Computed values

r2SCAN+rVV10 predicts that the reaction Sb(CH3)3(g) → Sb(CH3)2* + CH3* (dissociative adsorption; Sb(CH3)2 goes to the P atom and CH3 to the Ga atom) at the two atoms of one dimer (bare Ga and bare P) on clean GaP(001)-(2×4) mixed-dimer reconstruction (2.36 nm² cell) has a Sb–P interatomic distance for the new bond in the product structure of 2.48 Å and a C–Ga interatomic distance for the new bond in the product structure of 1.99 Å.